compound, space group, case, functional, remark, result, observed
V₂In, #139, +1.5% [001] uniaxial strain, TM, -, density of states within about 0.2 eV of the Fermi level 0.731 states/eV per atom; mean Fermi velocity 3.384 10⁵ m/s, -
SrMgAgSn2, I-4m2, +3% uniaxial strain along [001], r2SCAN, -, lowest optical phonon at the zone centre (negative if imaginary) 45.75 cm⁻¹, -
AgAsSe, P-3m1, -, OFR2, -, density of states within about 0.2 eV of the Fermi level 0.387 states/eV per atom, -
ordered Sc₀.₅In₀.₅N, #156, -1.5% [11̄00] uniaxial strain, LDA, -, computed band gap 1.60 eV, -
delafossite PtCoO₂, -, +1.5% biaxial strain parallel to (101̄0), PBEsol, without LO-TO splitting, highest zone-center phonon 669 cm-1, "unstrained PtCoO2 (delafossite, R-3m): highest zone-centre phonon = 728 cm⁻¹ (A1g, highest of Raman-active modes only, Raman scattering)"
Sn₂MnO₄, #135, -, HSE06, not the ground state, largest spin moment on one atom 2.781 μB, -
CsCaCO₃F, #187, -, PBEsol, -, elastic constant C33 87.04 GPa; elastic constant C44 17.74 GPa; Poisson's ratio (Hill average) 0.328; longitudinal speed of sound in a polycrystal 4.633 km/s; transverse speed of sound in a polycrystal 2.343 km/s; elastic Debye temperature 311.3 K, -
Ti₄LiCu, #65, -, r2SCAN, -, volume 15.7 Å³/atom, -
KTl₂InBr₄, #10, -0.8% biaxial strain parallel to (100), PBEsol, -, volume 34.8 Å³/atom, -
WAl, P-1, -, PBEsol, doubtful: it relaxed to a cell whose proportions differ from the given one's by over 8%, computed band gap 0.00 eV, -
Mg₂HfZr₃In₆, #107, at 1.5 gigapascals, r2SCAN, -, density of states within about 0.4 eV of the Fermi level 0.483 states/eV per atom, -
Ba2P, I41/amd, on the lattice of Sr2P, optB88-vdW, -, density of states within about 0.2 eV of the Fermi level 0.619 states/eV per atom, -